Calculations on Re on Ga's site in beta-Ga2O3 [C2/m] (charge +3, spin 1/2, on the Ga site with 6 O at a mean 2.00 Å, about Cs symmetry, nucleus: Ga with 4 O at 1.81 to 1.94 Å, 3.53 Å from the atom with the most spin, mean of 2 alike) with DD-PBE0 on HSE06 geometries (remark: the isotropic part lacks core polarization) yield an A_iso(⁶⁹Ga) of 9.06 MHz and a b(⁶⁹Ga) (axial hf term, A∥ = a + 2b) of 0.98 MHz.
Calculations on a Ru substitutional on Ga in α-GaN (charge 0, spin 1/2, about Cs symmetry, nucleus: Ga with 4 N at 1.94 to 1.95 Å, 3.24 Å from the atom with the most spin, mean of 2 alike) with DD-PBE0 on HSE06 geometries (remark: the isotropic part lacks core polarization) yield an A_iso(⁶⁹Ga) of 60.1 MHz and a b(⁶⁹Ga) (axial hf term, A∥ = a + 2b) of 2.30 MHz.
With PBEsol on HSE06 geometries, we obtain for substitutional Ga complexed with substitutional N in diamond-cubic Ge (at the measured lattice, charge -1, spin 1/2, about C3v symmetry, nucleus: Ga with 1 N at 2.14 Å and 3 Ge at 2.48 Å, part of the defect, 3.4 Å from the atom with the most spin) (remark: the cell is far too small for this state; sensitive to the k-mesh; rough, as it's sensitive to the k-mesh; the isotropic part lacks core polarization) an A_iso(⁶⁹Ga) of -3.83 MHz and a b(⁶⁹Ga) (axial hf term, A∥ = a + 2b) of 4.17 MHz.
With PBEsol on HSE06 geometries, we obtain for Co on Ga's site in zinc-blende GaAs [F-43m] (charge -1, spin 3/2, about Td symmetry, nucleus: Ga with 4 As at 2.45 to 2.46 Å, 8.01 Å from the atom with the most spin, mean of 12 alike) (remark: the isotropic part lacks core polarization) an A_iso(⁶⁹Ga) of 4.93 MHz and a b(⁶⁹Ga) (axial hf term, A∥ = a + 2b) of 0.31 MHz.
Calculations on a C substitutional on Al complexed with a Ga substitutional on Al in corundum (Al₂O₃) (charge +2, spin 1/2, about C1 symmetry, nucleus: Ga with 5 O at 1.81 to 2.12 Å, part of the defect, 4.26 Å from the atom with the most spin) with DFT-HSE06 (remark: the isotropic part lacks core polarization) yield an A_iso(⁶⁹Ga) of -1.55 MHz and a b(⁶⁹Ga) (axial hf term, A∥ = a + 2b) of 0.35 MHz.